Task: estimate the r2SCAN result for a Zn atom (bonded to 5 O; to 4 O without the defect; 2.35 Å from the defect) at interstitial H (charge -1; as a hydroxyl; nearest metals Zn at 2.3 Å, Zn at 2.3 Å, Zn at 2.4 Å, Zn at 2.4 Å and Zn at 2.5 Å) in Ga-Zn-O in the amorphous phase (Ga:Zn at. ratio 1:5) (remark: such values missed their lab check; a learned potential made the glass; it may ionize in a larger cell; metals trap two of the electrons, and in HSE06 such forms are almost never as stable as charge +1; includes a lasting rearrangement of the glass).
Answer: zinc-67 quadrupolar coupling C_Q 12.2 MHz and EFG asymmetry parameter η 0.70

Q: What does HISS give for a Se vacancy with added NH near the interface of amorphous HfO2 on monolayer WSe2 (1.6 Å into the monolayer WSe2 from interface 1) (remark: one site in one model; shallow levels aren't counted; the passivant doesn't stay bonded at the defect)?
A: The equilibrium charge state at E_F = E_VBM of monolayer WSe2 is 0.00 e and the net charge of the most stable defect state when the Fermi level is aligned with the CBM of the WSe2 monolayer is -2 e.